DFT results

α-cristobalite SiO2(101) with 4.9 single silanols per nm², reaction O-H* + SiHMe3 → O-SiMe3* + H2 (first ligand exchange), 1.63 nm² cell by r²SCAN+rVV10 → vacuum-referenced highest occupied level of the reacted slab once any volatile product has desorbed -7.39 eV, position of the reacted slab's lowest empty electronic state relative to E_vac after release of any product gas -1.36 eV, outward dipole moment change Δμ per cell after the reaction step, relative to the surface before it, excluding any gas-phase product 0.20 e Å